Calculated properties

## MoSi2-type Au2Al, at the r2SCAN equilibrium geometry
r²SCAN + Boltzmann transport with a constant mean free path results
remark: not checked against measurements; the lattice has imaginary phonons at 295 K in one or more functionals
transverse orbital magnetoresistance Δρ/ρ (averaged over three axes, with field times mean free path at 100 T nm): 0.54 %
transverse orbital magnetoresistance Δρ/ρ (averaged over three axes, with field times mean free path at 1000 T nm): 23 %
longitudinal orbital magnetoresistance Δρ/ρ (averaged over three axes, with field times mean free path at 100 T nm): 0.33 %
longitudinal orbital magnetoresistance Δρ/ρ (averaged over three axes, with field times mean free path at 1000 T nm): 16 %

## monoclinic CoSb2 [P2_1/c, monoclinic], DFT-r2SCAN optimised structure, b_0 < a_0 < c_0
r²SCAN with spin–orbit coupling + Boltzmann transport with a constant mean free path results
remark: not checked against measurements; its Fermi surface is small, so slight doping could change this greatly
transverse orbital magnetoresistance Δρ/ρ (averaged over three axes, with field times mean free path at 100 T nm): 3.0 %
transverse orbital magnetoresistance Δρ/ρ (averaged over three axes, with field times mean free path at 1000 T nm): 140 %
longitudinal orbital magnetoresistance Δρ/ρ (averaged over three axes, with field times mean free path at 100 T nm): 0.89 %
longitudinal orbital magnetoresistance Δρ/ρ (averaged over three axes, with field times mean free path at 1000 T nm): 17 %

## Nb2C [P-3m1, trigonal], at the r2SCAN equilibrium geometry
r²SCAN with spin–orbit coupling + Boltzmann transport with a constant mean free path results
remark: not checked against measurements; the lattice has imaginary phonons at 295 K in one or more functionals
transverse orbital magnetoresistance Δρ/ρ (averaged over three axes, with field times mean free path at 100 T nm): 2.5 %
transverse orbital magnetoresistance Δρ/ρ (averaged over three axes, with field times mean free path at 1000 T nm): 86 %
longitudinal orbital magnetoresistance Δρ/ρ (averaged over three axes, with field times mean free path at 100 T nm): 1.6 %
longitudinal orbital magnetoresistance Δρ/ρ (averaged over three axes, with field times mean free path at 1000 T nm): 40 %

## SrZn5 [P6/mmm, hexagonal], at the r2SCAN equilibrium geometry
HSE06 + Boltzmann transport with a constant mean free path results
remark: not checked against measurements
transverse orbital magnetoresistance Δρ/ρ (averaged over three axes, with field times mean free path at 100 T nm): 2.7 %
transverse orbital magnetoresistance Δρ/ρ (averaged over three axes, with field times mean free path at 1000 T nm): 59 %
longitudinal orbital magnetoresistance Δρ/ρ (averaged over three axes, with field times mean free path at 100 T nm): 1.0 %
longitudinal orbital magnetoresistance Δρ/ρ (averaged over three axes, with field times mean free path at 1000 T nm): 17 %

## Zr3Ga5 [Cmcm], r2SCAN structure, axes b < a < c
r²SCAN with spin–orbit coupling + Boltzmann transport with a constant mean free path results
remark: not checked against measurements
transverse orbital magnetoresistance Δρ/ρ (averaged over three axes, with field times mean free path at 100 T nm): 3.3 %
transverse orbital magnetoresistance Δρ/ρ (averaged over three axes, with field times mean free path at 1000 T nm): 66 %
longitudinal orbital magnetoresistance Δρ/ρ (averaged over three axes, with field times mean free path at 100 T nm): 1.2 %
longitudinal orbital magnetoresistance Δρ/ρ (averaged over three axes, with field times mean free path at 1000 T nm): 20 %

## Ca5Ge3 [I4/mcm], r2SCAN structure
HSE06 + Boltzmann transport with a constant mean free path results
remark: not checked against measurements; the structure isn't fully relaxed; its Fermi surface is small, so slight doping could change this greatly
transverse orbital magnetoresistance Δρ/ρ (averaged over three axes, with field times mean free path at 100 T nm): 2.6 %
transverse orbital magnetoresistance Δρ/ρ (averaged over three axes, with field times mean free path at 1000 T nm): 150 %
longitudinal orbital magnetoresistance Δρ/ρ (averaged over three axes, with field times mean free path at 100 T nm): 0.33 %
longitudinal orbital magnetoresistance Δρ/ρ (averaged over three axes, with field times mean free path at 1000 T nm): 3.7 %

## Na2Ca2Ta3O10 [I4/mmm, tetragonal], at the r2SCAN equilibrium geometry
r²SCAN + Boltzmann transport with a constant mean free path results
remark: not checked against measurements
transverse orbital magnetoresistance Δρ/ρ (averaged over three axes, with field times mean free path at 100 T nm): 0.76 %
transverse orbital magnetoresistance Δρ/ρ (averaged over three axes, with field times mean free path at 1000 T nm): 50 %
longitudinal orbital magnetoresistance Δρ/ρ (averaged over three axes, with field times mean free path at 100 T nm): 0.15 %
longitudinal orbital magnetoresistance Δρ/ρ (averaged over three axes, with field times mean free path at 1000 T nm): 2.6 %

## Ta3Sb [Pm-3n, cubic], at the r2SCAN equilibrium geometry
LAK + Boltzmann transport with a constant mean free path results
remark: not checked against measurements
transverse orbital magnetoresistance Δρ/ρ (averaged over three axes, with field times mean free path at 100 T nm): 4.7 %
transverse orbital magnetoresistance Δρ/ρ (averaged over three axes, with field times mean free path at 1000 T nm): 110 %
longitudinal orbital magnetoresistance Δρ/ρ (averaged over three axes, with field times mean free path at 100 T nm): 1.4 %
longitudinal orbital magnetoresistance Δρ/ρ (averaged over three axes, with field times mean free path at 1000 T nm): 16 %

## Y3In5 [Cmcm, orthorhombic], DFT-r2SCAN optimised structure, b_0 < a_0 < c_0
PBEsol + Boltzmann transport with a constant mean free path results
remark: not checked against measurements
transverse orbital magnetoresistance Δρ/ρ (averaged over three axes, with field times mean free path at 100 T nm): 4.1 %
transverse orbital magnetoresistance Δρ/ρ (averaged over three axes, with field times mean free path at 1000 T nm): 74 %
longitudinal orbital magnetoresistance Δρ/ρ (averaged over three axes, with field times mean free path at 100 T nm): 1.7 %
longitudinal orbital magnetoresistance Δρ/ρ (averaged over three axes, with field times mean free path at 1000 T nm): 20 %

## Pd5As [C2/m, monoclinic], structure optimized with r2SCAN, axes chosen so that c > b > a
r²SCAN + Boltzmann transport with a constant mean free path results
remark: not checked against measurements
transverse orbital magnetoresistance Δρ/ρ (averaged over three axes, with field times mean free path at 100 T nm): 2.0 %
transverse orbital magnetoresistance Δρ/ρ (averaged over three axes, with field times mean free path at 1000 T nm): 48 %
longitudinal orbital magnetoresistance Δρ/ρ (averaged over three axes, with field times mean free path at 100 T nm): 1.2 %
longitudinal orbital magnetoresistance Δρ/ρ (averaged over three axes, with field times mean free path at 1000 T nm): 28 %

## C14 Laves phase KAu2 [P6_3/mmc, hexagonal], at the r2SCAN equilibrium geometry
r²SCAN + Boltzmann transport with a constant mean free path results
remark: not checked against measurements
transverse orbital magnetoresistance Δρ/ρ (averaged over three axes, with field times mean free path at 100 T nm): 0.80 %
transverse orbital magnetoresistance Δρ/ρ (averaged over three axes, with field times mean free path at 1000 T nm): 30 %
longitudinal orbital magnetoresistance Δρ/ρ (averaged over three axes, with field times mean free path at 100 T nm): 0.23 %
longitudinal orbital magnetoresistance Δρ/ρ (averaged over three axes, with field times mean free path at 1000 T nm): 7.3 %

## Re3P4 [C2/m, monoclinic], r²SCAN geometry, b < c < a setting
r²SCAN + Boltzmann transport with a constant mean free path results
remark: not checked against measurements
transverse orbital magnetoresistance Δρ/ρ (averaged over three axes, with field times mean free path at 100 T nm): 1.2 %
transverse orbital magnetoresistance Δρ/ρ (averaged over three axes, with field times mean free path at 1000 T nm): 31 %
longitudinal orbital magnetoresistance Δρ/ρ (averaged over three axes, with field times mean free path at 100 T nm): 0.81 %
longitudinal orbital magnetoresistance Δρ/ρ (averaged over three axes, with field times mean free path at 1000 T nm): 22 %

## ZrAuGa [P-6m2, hexagonal], at the r2SCAN equilibrium geometry
HSE06 + Boltzmann transport with a constant mean free path results
remark: not checked against measurements
transverse orbital magnetoresistance Δρ/ρ (averaged over three axes, with field times mean free path at 100 T nm): 0.95 %
transverse orbital magnetoresistance Δρ/ρ (averaged over three axes, with field times mean free path at 1000 T nm): 48 %
longitudinal orbital magnetoresistance Δρ/ρ (averaged over three axes, with field times mean free path at 100 T nm): 0.38 %
longitudinal orbital magnetoresistance Δρ/ρ (averaged over three axes, with field times mean free path at 1000 T nm): 13 %

## niccolite (NiAs), at the r2SCAN equilibrium geometry
r²SCAN with spin–orbit coupling + Boltzmann transport with a constant mean free path results
remark: not checked against measurements; the lattice has imaginary phonons at 295 K in one or more functionals
transverse orbital magnetoresistance Δρ/ρ (averaged over three axes, with field times mean free path at 100 T nm): 1.1 %
transverse orbital magnetoresistance Δρ/ρ (averaged over three axes, with field times mean free path at 1000 T nm): 32 %
longitudinal orbital magnetoresistance Δρ/ρ (averaged over three axes, with field times mean free path at 100 T nm): 0.46 %
longitudinal orbital magnetoresistance Δρ/ρ (averaged over three axes, with field times mean free path at 1000 T nm): 9.3 %

## YNi4B [P6/mmm, hexagonal], at the r2SCAN equilibrium geometry
HSE06 + Boltzmann transport with a constant mean free path results
remark: not checked against measurements
transverse orbital magnetoresistance Δρ/ρ (averaged over three axes, with field times mean free path at 100 T nm): 2.2 %
transverse orbital magnetoresistance Δρ/ρ (averaged over three axes, with field times mean free path at 1000 T nm): 44 %
longitudinal orbital magnetoresistance Δρ/ρ (averaged over three axes, with field times mean free path at 100 T nm): 1.1 %
longitudinal orbital magnetoresistance Δρ/ρ (averaged over three axes, with field times mean free path at 1000 T nm): 22 %

## Sc3RuC4 [Immm, orthorhombic], structure optimized with r2SCAN, axes chosen so that c > b > a
r²SCAN + Boltzmann transport with a constant mean free path results
remark: not checked against measurements; the lattice has imaginary phonons at 295 K in one or more functionals
transverse orbital magnetoresistance Δρ/ρ (averaged over three axes, with field times mean free path at 100 T nm): 1.9 %
transverse orbital magnetoresistance Δρ/ρ (averaged over three axes, with field times mean free path at 1000 T nm): 43 %
longitudinal orbital magnetoresistance Δρ/ρ (averaged over three axes, with field times mean free path at 100 T nm): 0.82 %
longitudinal orbital magnetoresistance Δρ/ρ (averaged over three axes, with field times mean free path at 1000 T nm): 11 %

## ZrCo3B2 [P6/mmm, hexagonal], at the r2SCAN equilibrium geometry
r²SCAN + Boltzmann transport with a constant mean free path results
remark: not checked against measurements; the lattice has imaginary phonons at 295 K in one or more functionals
transverse orbital magnetoresistance Δρ/ρ (averaged over three axes, with field times mean free path at 100 T nm): 1.7 %
transverse orbital magnetoresistance Δρ/ρ (averaged over three axes, with field times mean free path at 1000 T nm): 42 %
longitudinal orbital magnetoresistance Δρ/ρ (averaged over three axes, with field times mean free path at 100 T nm): 1.0 %
longitudinal orbital magnetoresistance Δρ/ρ (averaged over three axes, with field times mean free path at 1000 T nm): 19 %

## SrAl2Ge2 [P-3m1], r2SCAN structure
HSE06 + Boltzmann transport with a constant mean free path results
remark: not checked against measurements; its Fermi surface is small, so slight doping could change this greatly; it has a gap, or nearly one, in some functional, so may be no metal; it may really have a gap in this method
transverse orbital magnetoresistance Δρ/ρ (averaged over three axes, with field times mean free path at 100 T nm): 8.3 %
transverse orbital magnetoresistance Δρ/ρ (averaged over three axes, with field times mean free path at 1000 T nm): 330 %
longitudinal orbital magnetoresistance Δρ/ρ (averaged over three axes, with field times mean free path at 100 T nm): 2.5 %
longitudinal orbital magnetoresistance Δρ/ρ (averaged over three axes, with field times mean free path at 1000 T nm): 22 %

## Ti2Ni2In [P4_2/mnm, tetragonal], at the r2SCAN equilibrium geometry
PBEsol + Boltzmann transport with a constant mean free path results
remark: not checked against measurements
transverse orbital magnetoresistance Δρ/ρ (averaged over three axes, with field times mean free path at 100 T nm): 2.3 %
transverse orbital magnetoresistance Δρ/ρ (averaged over three axes, with field times mean free path at 1000 T nm): 36 %
longitudinal orbital magnetoresistance Δρ/ρ (averaged over three axes, with field times mean free path at 100 T nm): 1.5 %
longitudinal orbital magnetoresistance Δρ/ρ (averaged over three axes, with field times mean free path at 1000 T nm): 20 %

## Mg5In2 [Ibam], r2SCAN structure, axes c < a < b
HSE06 + Boltzmann transport with a constant mean free path results
remark: not checked against measurements
transverse orbital magnetoresistance Δρ/ρ (averaged over three axes, with field times mean free path at 100 T nm): 4.6 %
transverse orbital magnetoresistance Δρ/ρ (averaged over three axes, with field times mean free path at 1000 T nm): 78 %
longitudinal orbital magnetoresistance Δρ/ρ (averaged over three axes, with field times mean free path at 100 T nm): 2.4 %
longitudinal orbital magnetoresistance Δρ/ρ (averaged over three axes, with field times mean free path at 1000 T nm): 27 %

## tetragonal LaC2 [I4/mmm], r2SCAN structure
HSE06 + Boltzmann transport with a constant mean free path results
remark: not checked against measurements
transverse orbital magnetoresistance Δρ/ρ (averaged over three axes, with field times mean free path at 100 T nm): 0.90 %
transverse orbital magnetoresistance Δρ/ρ (averaged over three axes, with field times mean free path at 1000 T nm): 15 %
longitudinal orbital magnetoresistance Δρ/ρ (averaged over three axes, with field times mean free path at 100 T nm): 0.16 %
longitudinal orbital magnetoresistance Δρ/ρ (averaged over three axes, with field times mean free path at 1000 T nm): 3.4 %

## Y3Rh2Si3 [Cmcm, orthorhombic], structure optimized with r2SCAN, axes chosen so that c > b > a
r²SCAN with spin–orbit coupling + Boltzmann transport with a constant mean free path results
remark: not checked against measurements
transverse orbital magnetoresistance Δρ/ρ (averaged over three axes, with field times mean free path at 100 T nm): 1.9 %
transverse orbital magnetoresistance Δρ/ρ (averaged over three axes, with field times mean free path at 1000 T nm): 53 %
longitudinal orbital magnetoresistance Δρ/ρ (averaged over three axes, with field times mean free path at 100 T nm): 0.62 %
longitudinal orbital magnetoresistance Δρ/ρ (averaged over three axes, with field times mean free path at 1000 T nm): 9.2 %

## Zr2Sb [I4/mmm], r2SCAN structure
HSE06 + Boltzmann transport with a constant mean free path results
remark: not checked against measurements
transverse orbital magnetoresistance Δρ/ρ (averaged over three axes, with field times mean free path at 100 T nm): 2.3 %
transverse orbital magnetoresistance Δρ/ρ (averaged over three axes, with field times mean free path at 1000 T nm): 59 %
longitudinal orbital magnetoresistance Δρ/ρ (averaged over three axes, with field times mean free path at 100 T nm): 0.96 %
longitudinal orbital magnetoresistance Δρ/ρ (averaged over three axes, with field times mean free path at 1000 T nm): 20 %

## LaPd2Si2 [I4/mmm], r2SCAN structure
r²SCAN with spin–orbit coupling + Boltzmann transport with a constant mean free path results
remark: not checked against measurements
transverse orbital magnetoresistance Δρ/ρ (averaged over three axes, with field times mean free path at 100 T nm): 0.69 %
transverse orbital magnetoresistance Δρ/ρ (averaged over three axes, with field times mean free path at 1000 T nm): 20 %
longitudinal orbital magnetoresistance Δρ/ρ (averaged over three axes, with field times mean free path at 100 T nm): 0.21 %
longitudinal orbital magnetoresistance Δρ/ρ (averaged over three axes, with field times mean free path at 1000 T nm): 9.2 %